* MgZn3S3Se [Amm2, no. 38], -2% isotropic strain within the (001) plane: r2SCAN meta-GGA low-frequency dielectric constant 8.1
* LiCu3 [Pmm2, no. 25]: r2SCAN meta-GGA EPC constant λ 0.238, electron mean free path λ (300 K) 19.82 nm
* NiCo2Sn2 [P3m1, no. 156]: DFT (PBEsol) elastic stiffness constant C33 322.0 GPa, elastic stiffness constant C44 57.38 GPa, free-carrier plasma energy averaged over all directions 3.584 eV, intraband plasma energy for polarisation parallel to the basal plane 3.970 eV, Drude plasma frequency for light polarized along c 2.648 eV, bulk resistivity × MFP, directional mean 11.89 10⁻¹⁶ Ω m²
* LaFBrI [R3m, no. 160]: HSE06+D3 (remark: without LO-TO splitting) highest phonon wavenumber at q = 0 (without LO–TO splitting) 280 cm^-1
* stannite-type Cu2HgSnS4, -1.6% uniaxial deformation along [100]: r2SCAN meta-GGA lowest zone-center optical phonon frequency (negative if imaginary) 43.51 cm^-1
* Y6In3PN2 [C2/m, no. 12], in the unit cell of Sc6In3PN2: DFT (PBEsol) electronic DOS in a window of about ±0.4 eV centered on the Fermi energy 0.442 states/eV per atom
* Sn5SeTe4 [C2/m]: PET-OMat-S (machine-learned potential) ΔEf -0.32 eV per atom
* MgCd3Se3S [R3m, no. 160]: r2SCAN meta-GGA ΔEf -0.96 eV per atom
* ZrTa2Ge2Si4 [C222, no. 21]: MACE-MPA-0 (machine-learned potential) mean atomic volume 15.6 Å³ per atom
* SrTa2O6 [Pbam, no. 55]: HSE06+BSE BSE refractive index at 589 nm 2.222
* Ni3In [P63/mmc], +1.5% biaxial strain in the (11-20) plane: WC net magnetization 0.12 Bohr magnetons per atom
* Ga2SnSi3O11 [P1, no. 1]: HSE06+D3(BJ) theoretical energy gap 4.45 eV
* BeMgSi2P4 [I-4, no. 82]: r2SCAN meta-GGA (remark: without LO-TO splitting) highest phonon wavenumber at q = 0 (without LO–TO splitting) 519 cm^-1
* Rb2NbCl3F [Immm]: MACE-MPA-0 (machine-learned potential) mean atomic volume 27.2 Å³ per atom
* SnGe5C2 [Cmm2, no. 35]: PET-OMat-S (machine-learned potential) lowest zone-center optical phonon frequency (negative if imaginary) 78.71 cm^-1
* Sc2IrCu [Fm-3m, no. 225]: HISS electronic DOS in a window of about ±0.2 eV centered on the Fermi energy 0.391 states/eV per atom, avg. Fermi velocity vF 6.213 10⁵ m/s
* Mg2CdHg4Se7 [R3m, no. 160]: DFT (PBEsol) mean atomic volume 28.0 Å³ per atom
* CsNaTa2O6 [Fm-3m, no. 225]: MACE-MPA-0+D3(BJ) (machine-learned potential) lowest zone-center optical phonon frequency (negative if imaginary) -116.6 cm^-1
* RbMgAgTe2 [I-4m2, no. 119]: DFT (PBEsol) mean atomic volume 30.8 Å³ per atom
* In2BiSbSe4 [P2/m, no. 10]: r2SCAN meta-GGA mean distance d_avg of the 6 nearest atoms from the Se site 3.036 Å
* Hf2TiS3Se2Te [Cm, no. 8]: rVV10 electronic DOS in a window of about ±0.4 eV centered on the Fermi energy 0.338 states/eV per atom, Voigt–Reuss–Hill shear modulus 20.30 GPa, Hill-averaged Young's modulus 50.69 GPa, ω_max(Γ) of the simulation cell 318.6 cm^-1, mixing enthalpy with respect to Cm Hf3S3Se2Te and Cm Ti3S3Se2Te 24.60 meV per atom, Poisson's ratio (Hill) 0.249
* HfTaGa [Fmmm, no. 69]: HSE06 hybrid DFT electronic DOS in a window of about ±0.2 eV centered on the Fermi energy 0.248 states/eV per atom
* LaAgZnGa2 [I-4m2, no. 119]: HSE12+SOC electronic DOS in a window of about ±0.2 eV centered on the Fermi energy 0.286 states/eV per atom
* NiAg2 [I4/mmm, no. 139]: RPA@r2SCAN ΔEf 0.21 eV per atom